Computed values

We ran transition-state theory on r2SCAN+rVV10 on HfCl4 adsorbed on a full inhibitor layer of butanethiol (bound by BuSH → C4H9S* + H*; 0.7 per nm²) on dried amorphous SiO2 surface exposing strained Si sites (free OH density 1.4 nm⁻²) (1.45 nm² supercell) (remark: not checked against measurements; one patch of a glass that a learned potential made; the slab has a lower form; with estimated vibrations) and found that its activation energy for molecular desorption from the Arrhenius equation at 250 °C is 1.06 eV, its log10 of the prefactor of molecular desorption in s⁻¹ at 250 °C is 17.7, its lg(k_des/s⁻¹), molecular desorption, T = 150 °C is 5.1, its lg(k_des/s⁻¹), molecular desorption, T = 250 °C is 7.5 and its lg(k_des/s⁻¹), molecular desorption, T = 350 °C is 9.1.

We ran transition-state theory on optB88-vdW//r2SCAN+rVV10 on butyl(dimethylamino)dimethylsilane adsorbed on W(110) (clean surface) (1.13 nm² supercell) (remark: not checked against measurements; crowded by its periodic images) and found that its activation energy for molecular desorption from the Arrhenius equation at 250 °C is 1.47 eV, its lg(k_des/s⁻¹), molecular desorption, T = 150 °C is 2.8, its lg(k_des/s⁻¹), molecular desorption, T = 250 °C is 6.2, its lg(k_des/s⁻¹), molecular desorption, T = 350 °C is 8.4 and its lg(k_des/s⁻¹), molecular desorption, T = 450 °C is 10.0.